First-principles data

Q: What does r²SCAN+rVV10 give for initially clean bixbyite Y2O3(111) after adsorption of 9.3 HCl/nm² (surface unit cell of 1.94 nm²) (remark: a rebuilt layer, which a real surface needn't reach)?
A: The mean QTAIM (Bader) atomic charge of added Cl bonded to 3 Y is -0.76 e and the ⟨d(Cl–Y)⟩ for added Cl bonded to 3 Y is 2.791 angstrom.

Task: estimate the B3LYP-D4/C-PCM with no outer waters result for Co(C2H6NO)(H2O)4²⁺ (aq) (octahedral, singlet, ligand bound by 1 alcohol O and 1 amine N; ligand, in any protonation state: ethanolamine).
Answer: Co–O bond length to the ligand's alcohol group 1.843 angstrom, bond length d(Co–N) to the amine donor 1.923 angstrom, shortest Co–O(aqua) bond length 1.933 angstrom and Co–H2O bond length (max) 1.990 angstrom